the gas-phase dissociation GaMeF⁻ → GaF + CH3⁻ / ωB97M-V//ωB97X-D3(BJ) (remark: not checked against measurements) / fragmentation energy at 0 K: 2.28 eV
splitting of a free, rearranged RuH2Cl2⁺ ion into neutral RuH2Cl and a singly charged chlorine cation / ωB97M-V//ωB97X-D3(BJ) (remark: not checked against measurements; a species has a lower, rearranged form) / fragmentation energy at 0 K: 7.60 eV